DFT results

W [Im-3m], one argon atom captured by a single vacancy / r2SCAN+rVV10 on rescaled r2SCAN geometries (remark: not checked against measurements; the small cell strains the interstitial, raising its energy) / log₁₀ cv for 50% Ar trapping at 100 °C (cv in vacancies per host atom): -124.1 / log₁₀ cv for 50% Ar trapping at 400 °C (cv in vacancies per host atom): -69.0 / log₁₀ cv for 50% Ar trapping at 800 °C (cv in vacancies per host atom): -43.5
TiC [Fm-3m], argon trapped by the carbon vacancy / r²SCAN (remark: not checked against measurements; the lowest interstitial has a host atom off its site, which may take a high barrier to reach) / log₁₀ cv for 50% Ar trapping at 100 °C (cv in vacancies per host atom): -53.7 / log₁₀ cv for 50% Ar trapping at 400 °C (cv in vacancies per host atom): -29.3 / log₁₀ cv for 50% Ar trapping at 800 °C (cv in vacancies per host atom): -17.8